r²SCAN gives Ba3Hf2O7 [I4/mmm] (+1.5% biaxial strain in the (100) plane) an average volume per atom of 16.2 Å^3/atom.
r²SCAN predicts that CsRbSn2F6 [Amm2] has an average volume per atom of 22.8 Å^3/atom.
r2SCAN+rVV10+SOC predicts that TiV2C2 [R-3m] has an average volume per atom of 10.5 Å^3/atom.
SCAN+rVV10 predicts that GaAlN2 [R-3m] has an average volume per atom of 8.8 Å^3/atom.